crystal & space group & system & method & remark & volume [Å³ per atom] \\
\hline
WAg5 & R32 & - & GGA-PBEsol & - & 16.4 \\
GeSi3C3Sn & Cm & - & PET-OMat-S (machine-learned potential) & - & 14.1 \\
CaCoF6 & R-3m & - & r²SCAN & - & 11.7 \\
CsHgBiBr3Cl3 & P1 & - & GGA-PBEsol & doubtful: it relaxed to a cell whose proportions differ from the given one's by over 8% & 38.3 \\
Sr2MnO2Cl2 & I4/mmm & +0.8% uniaxial strain along [001] & PET-OMat-S (machine-learned potential) & - & 19.5 \\
RbVTe3 & C222_1 & - & GGA-PBEsol & - & 30.7 \\
KMg2Cd2P3 & R-3m & - & PBEsol+D3(BJ) & - & 22.1 \\
ZnHg4STe4 & Imm2 & - & r2SCANh & - & 31.6 \\
MgTaN2 & R-3m & - & GGA-PBEsol & - & 10.3 \\
Zn5S2Se2Te & Imm2 & - & LDA & - & 21.5 \\
Na4BrCl3 & Pm-3m & - & LDA & - & 21.4 \\
La3SbBi2 & Immm & - & GGA-PBEsol & - & 34.7 \\
Mg2LaTaO6 & C2/m & - & r²SCAN & - & 13.4 \\
Mg4SeTe3 & Cmmm & - & r²SCAN & - & 24.9 \\
HfCu & P4/nmm & - & HSE & - & 17.1 \\
MgHgS2 & R3m & - & r²SCAN & - & 24.3 \\